| compound | space group | case | method | remark | formation enthalpy [eV] |
|---|---|---|---|---|---|
| Fe3Co4NiB4 | Cmm2 | neutral Fe-on-Co antisite (next to 4 B, 3 Co, 5 Fe and 3 Ni), 36-atom cell, from the pure elements | DFT (PBEsol) | - | -0.11 |
| Mg14InBi | P4/mmm | neutral Mg vacancy (site 1 of 5), 32-atom cell, from the pure elements | DFT (PBEsol) | - | 0.73 |
| Mg3RhAl3Si2 | P31m, no. 157 | neutral Rh(Si) center, 54-atom host supercell, chemical potentials taken from the elemental phases | SevenNet-l3i5 (machine-learned potential) | - | -1.14 |
| NaGaAs | C2/m, no. 12 | neutral Va(Na) center, 36-atom host supercell, chemical potentials taken from the elemental phases | r2SCAN+D3(BJ) | doubtful: it includes the strain energy of another functional's geometry | 1.62 |
| BaFeS2O8 | P-3, no. 147 | neutral Cu(i) center, 36-atom host supercell, chemical potentials taken from the elemental phases | HSE06 hybrid DFT | doubtful: it includes the strain energy of another functional's geometry | 3.92 |
| In5GaP2As4 | P3m1, no. 156 | neutral Va(As) center (site 2 of 4), 48-atom host supercell, chemical potentials taken from the elemental phases | r2SCAN+D3(BJ)-ATM | doubtful: it includes the strain energy of another functional's geometry | 2.81 |
| TiWB2 | Pmc21 | neutral Ti-on-W antisite, 32-atom cell, from the pure elements | r2SCAN meta-GGA | - | -0.71 |
| BaCrNiAs2 | I-4m2 | neutral As vacancy, 25-atom cell, from the pure elements | DFT (PBEsol) | - | 3.15 |
| Hf2Ti2CN3 | P4/mmm, no. 123 | neutral Va(N) center (next to 4 Hf and 2 Ti), 32-atom host supercell, chemical potentials taken from the elemental phases | r2SCAN meta-GGA | - | 3.99 |
| U3As4 | I-43d | neutral U vacancy, 28-atom cell, As-rich | PET-OMat-S (machine-learned potential) | - | 1.02 |
| Ag6ZnGa5 | C2/m, no. 12 | neutral Ag(Ga) center (next to 6 Ag and 6 Ga), 36-atom host supercell, chemical potentials taken from the elemental phases | r2SCAN meta-GGA | - | -0.05 |
| ordered In0.875Al0.125P0.875As0.125 | Pm, no. 6 | neutral Va(P) center (site 3 of 7), 32-atom host supercell, chemical potentials taken from the elemental phases | HSE06 hybrid DFT | doubtful: it includes the strain energy of another functional's geometry | 2.94 |
| Cs2TeCl4I2 | I4/mmm, no. 139 | neutral Va(Cl) center, 36-atom host supercell, chemical potentials taken from the elemental phases | r2SCAN meta-GGA | - | 1.93 |
| Ti2InS | R3m, no. 160 | neutral O(i) center, 28-atom host supercell, chemical potentials taken from the elemental phases | r2SCAN+D3(BJ)-ATM | - | -3.20 |
| Hf2Zr2SnSe10 | P-3m1 | neutral Se vacancy (site 3 of 5), 45-atom cell, from the pure elements | rev-vdW-DF2 | - | 3.10 |
| La2Pd3AlSi4 | P-4m2, no. 115 | neutral Va(Si) center (site 1 of 3), 40-atom host supercell, chemical potentials taken from the elemental phases | r2SCAN meta-GGA | - | 1.29 |
| RbPbAs | P6_3mc, no. 186 | neutral Va(Pb) center, 24-atom host supercell, chemical potentials taken from the elemental phases | HSE06 hybrid DFT | doubtful: it includes the strain energy of another functional's geometry | 2.45 |
| ordered Hg0.2Zn0.8S0.6Te0.4 | Cm, no. 8 | neutral Te(i) center, 30-atom host supercell, chemical potentials taken from the elemental phases | HSE06 hybrid DFT | doubtful: it includes the strain energy of another functional's geometry | 3.14 |
| Ca2AgN | Cmcm, no. 63 | neutral B(i) center, 32-atom host supercell, chemical potentials taken from the elemental phases | r2SCAN meta-GGA | doubtful | 0.42 |
| Hf3Ni4Si2 | P31m, no. 157 | neutral Va(Hf) center, 27-atom host supercell, chemical potentials taken from the elemental phases | SCAN | doubtful: it includes the strain energy of another functional's geometry | 3.84 |
| Na3Ca3AlP4 | P63mc | neutral Ca vacancy, 44-atom cell, from the pure elements | DFT (PBEsol) | - | 4.29 |
| W2Cr2CN3 | P-6m2, no. 187 | neutral Va(C) center, 32-atom host supercell, chemical potentials taken from the elemental phases | TM | doubtful: it includes the strain energy of another functional's geometry | 0.70 |
| InGaAl2N4 | Amm2 | neutral In-on-Ga antisite, 32-atom cell, from the pure elements | PET-OMat-S+D3(BJ) (machine-learned potential) | - | 1.12 |
| SrRh2SiAs | I4mm | neutral Si-on-Rh antisite, 25-atom cell, from the pure elements | HSE06 hybrid DFT | doubtful: it includes the strain energy of another functional's geometry | 2.65 |